Simulation summary

ordered Mg<sub>0.5</sub>Zn<sub>0.5</sub>O in Pmc2<sub>1</sub>, orthorhombic, beryllium-on-zinc substitution (Be<sub>Zn</sub>), an ordered alloy, with the pure elements as reservoirs; r²SCAN with HSE06 band edges (remark: not checked against measurements); formation energy with Fermi level in mid gap -1.97 eV; most stable charge with Fermi level in mid gap 0.00 e
quartz-type GeO<sub>2</sub>, scandium-on-germanium substitution (Sc<sub>Ge</sub>), with the pure elements as reservoirs; rev-vdW-DF2 with HSE06 band edges (remark: not checked against measurements); formation energy with Fermi level in mid gap -2.68 eV; most stable charge with Fermi level in mid gap -1 e
YAG (Y3Al5O12) in Ia-3d, Ir on Y's site, with the pure elements as reservoirs; r²SCAN with HSE06 band edges (remark: not checked against measurements); formation energy with Fermi level in mid gap 11.13 eV; most stable charge with Fermi level in mid gap 0.00 e
galena (PbS) in Fm-3m, interstitial Fe, with the pure elements as reservoirs; rev-vdW-DF2 with HSE06 band edges (remark: a lower state may be missing; not checked against measurements); formation energy with Fermi level in mid gap 1.87 eV; most stable charge with Fermi level in mid gap 2 e
Al2SbAs in P-4m2, Si on Al's site, an ordered alloy, with the pure elements as reservoirs; r²SCAN+rVV10 with HSE06 band edges (remark: not checked against measurements); formation energy with Fermi level in mid gap 1.17 eV; most stable charge with Fermi level in mid gap 1 e
orthorhombic Sb<sub>2</sub>S<sub>3</sub>, indium-on-antimony substitution (In<sub>Sb</sub>), on the 4c site with 5 S neighbours at a mean 2.70 Å, with the pure elements as reservoirs; r²SCAN+rVV10 with HSE06 band edges (remark: not checked against measurements); formation energy with Fermi level in mid gap -0.58 eV; most stable charge with Fermi level in mid gap 0.00 e
ordered Ga<sub>0.875</sub>Al<sub>0.125</sub>As in F-43m, cubic, rhenium-on-gallium substitution (Re<sub>Ga</sub>), an ordered alloy, on the 4a site with 4 As neighbours at a mean 2.46 Å, with the pure elements as reservoirs; hybrid DFT (HSE06) (remark: a hybrid suits this metal reservoir poorly; not checked against measurements); formation energy with Fermi level in mid gap 3.18 eV; most stable charge with Fermi level in mid gap 0.00 e; formation energy with Fermi level at valence band top (charge +1) 2.87 eV; formation energy with Fermi level at valence band top (charge 0) 3.18 eV
tungsten oxide WO<sub>3</sub> in P2<sub>1</sub>/c, monoclinic, calcium-on-tungsten substitution (Ca<sub>W</sub>), with the pure elements as reservoirs; rev-vdW-DF2 with HSE06 band edges (remark: not checked against measurements); formation energy with Fermi level in mid gap 5.55 eV; most stable charge with Fermi level in mid gap -2 e
cubic Sc<sub>2</sub>O<sub>3</sub> in Ia-3, cubic, iron-on-scandium substitution (Fe<sub>Sc</sub>), on the 8a site with 6 O neighbours at a mean 2.12 Å, with the pure elements as reservoirs; rev-vdW-DF2 with HSE06 band edges (remark: not checked against measurements); formation energy with Fermi level in mid gap 6.32 eV; most stable charge with Fermi level in mid gap 0.00 e
cubic CdTe, selenium-on-tellurium substitution (Se<sub>Te</sub>), with the pure elements as reservoirs; r²SCAN+rVV10 with HSE06 band edges (remark: not checked against measurements); formation energy with Fermi level in mid gap -0.33 eV; most stable charge with Fermi level in mid gap 0.00 e
B3 AlSb, vanadium-on-aluminum substitution, with the pure elements as reservoirs; hybrid DFT (HSE06) (remark: a hybrid suits this metal reservoir poorly; not checked against measurements); formation energy with Fermi level in mid gap 0.78 eV; most stable charge with Fermi level in mid gap 0.00 e; formation energy with Fermi level at valence band top (charge 0) 0.78 eV; formation energy with Fermi level at valence band top (charge -1) 1.73 eV
Mg3CdTe4 in P-43m, Ag on Mg's site, an ordered alloy, with the pure elements as reservoirs; hybrid DFT (HSE06) (remark: not checked against measurements); formation energy with Fermi level in mid gap 1.97 eV; most stable charge with Fermi level in mid gap -1 e; formation energy with Fermi level at valence band top (charge +1) 2.67 eV; formation energy with Fermi level at valence band top (charge 0) 2.80 eV; formation energy with Fermi level at valence band top (charge -1) 3.35 eV
PbZrO3 in Pbam, Sc on Zr's site, with the pure elements as reservoirs; r²SCAN with HSE06 band edges (remark: not checked against measurements); formation energy with Fermi level in mid gap 0.74 eV; most stable charge with Fermi level in mid gap -1 e
ordered Mg<sub>0.125</sub>Zn<sub>0.875</sub>Se in F-43m, cubic, niobium-on-magnesium substitution (Nb<sub>Mg</sub>), an ordered alloy, with the pure elements as reservoirs; rev-vdW-DF2 with HSE06 band edges (remark: not checked against measurements); formation energy with Fermi level in mid gap 2.93 eV; most stable charge with Fermi level in mid gap 1 e
wurtzite CdS in P6<sub>3</sub>mc, hexagonal, bismuth-on-sulfur substitution (Bi<sub>S</sub>), with the pure elements as reservoirs; r²SCAN+rVV10 with HSE06 band edges (remark: not checked against measurements); formation energy with Fermi level in mid gap 3.34 eV; most stable charge with Fermi level in mid gap 0.00 e
zinc-blende ZnS in F-43m, cubic, molybdenum at an interstitial site (Mo<sub>i</sub>), with the pure elements as reservoirs; rev-vdW-DF2 with HSE06 band edges (remark: a lower state may be missing; not checked against measurements); formation energy with Fermi level in mid gap 4.54 eV; most stable charge with Fermi level in mid gap 1 e
CaF2 in Fm-3m, Be on Ca's site, with the pure elements as reservoirs; rev-vdW-DF2 with HSE06 band edges (remark: not checked against measurements); formation energy with Fermi level in mid gap 3.75 eV; most stable charge with Fermi level in mid gap 0.00 e
ordered Mg<sub>0.25</sub>Zn<sub>0.75</sub>Se in P-43m, cubic, molybdenum at an interstitial site (Mo<sub>i</sub>), an ordered alloy, with the pure elements as reservoirs; rev-vdW-DF2 with HSE06 band edges (remark: a lower state may be missing; not checked against measurements); formation energy with Fermi level in mid gap 3.91 eV; most stable charge with Fermi level in mid gap 2 e
ordered Ga<sub>0.75</sub>Al<sub>0.25</sub>P in P-43m, cubic, antimony-on-phosphorus substitution (Sb<sub>P</sub>), an ordered alloy, with the pure elements as reservoirs; rev-vdW-DF2 with HSE06 band edges (remark: not checked against measurements); formation energy with Fermi level in mid gap 1.27 eV; most stable charge with Fermi level in mid gap 0.00 e
B20 RuSi, potassium at an interstitial site (K<sub>i</sub>), with the pure elements as reservoirs; r²SCAN with HSE06 band edges (remark: an unsure finite-size correction; a lower state may be missing; the guest may have taken a host atom's site; not checked against measurements); formation energy with Fermi level in mid gap 11.15 eV; most stable charge with Fermi level in mid gap 1 e
B-Nb2O5 in C2/c, K on Nb's site, with the pure elements as reservoirs; rev-vdW-DF2 with HSE06 band edges (remark: not converged with the cell's size; not checked against measurements); formation energy with Fermi level in mid gap 9.28 eV; most stable charge with Fermi level in mid gap -2 e
ordered Hf<sub>0.5</sub>Zr<sub>0.5</sub>O<sub>2</sub> in P-1, triclinic, zinc-on-hafnium substitution (Zn<sub>Hf</sub>), an ordered alloy, with the pure elements as reservoirs; r²SCAN with HSE06 band edges (remark: not checked against measurements); formation energy with Fermi level in mid gap 7.76 eV; most stable charge with Fermi level in mid gap -2 e
ceria (CeO<sub>2</sub>), cobalt at an interstitial site (Co<sub>i</sub>), with the pure elements as reservoirs; hybrid DFT (HSE06) (remark: a lower state may be missing; a hybrid suits this metal reservoir poorly; not checked against measurements); formation energy with Fermi level in mid gap -0.65 eV; most stable charge with Fermi level in mid gap 2 e; formation energy with Fermi level at valence band top (charge +4) -5.69 eV; formation energy with Fermi level at valence band top (charge +2) -4.28 eV; formation energy with Fermi level at valence band top (charge +1) -1.09 eV
2H-MoSe2 in P63/mmc, Ir on Mo's site, with the pure elements as reservoirs; r²SCAN+rVV10 with HSE06 band edges (remark: a lower state may be missing; not checked against measurements); formation energy with Fermi level in mid gap 3.40 eV; most stable charge with Fermi level in mid gap 0.00 e